At the SevenNet-0 (machine-learned potential) level, Zr2CrMn2Fe (C2/m) shows an aggregate shear-wave velocity VS of 1.784 km s⁻¹ and a Debye temperature derived from elastic moduli of 246.9 K. At the GGA-PBEsol level, TaAu (Pmmn) shows an aggregate shear-wave velocity VS of 2.089 km s⁻¹ and a Debye temperature derived from elastic moduli of 270.6 K. According to GGA-PBEsol, In₃AlNSb₃ (Amm2) has an aggregate shear-wave velocity VS of 1.698 km s⁻¹ and a Debye temperature derived from elastic moduli of 188.3 K. At the GGA-PBEsol level, Co₃CuAl₂ (P4mm) shows an aggregate shear-wave velocity VS of 3.502 km s⁻¹ and a Debye temperature derived from elastic moduli of 517.6 K.